DFT results

## Ta3SiC (Cmcm)
MACE-MPA-0 (machine-learned potential) results
formation energy: -0.62 eV/atom

## monoclinic VCsAs2O7 (C2, #5), ε_biax = +1.5% in the (010) plane
CAM-B3LYP results
calculated band gap: 6.84 eV

## MnFe3Co2Pt4 (Pmm2)
r²SCAN results
volume: 13.6 Å³/atom

## NiAuSn (F-43m)
AM05 results
density of states within about 0.2 eV of the Fermi level: 0.676 states/eV per atom
mean Fermi velocity: 6.573 10⁵ m/s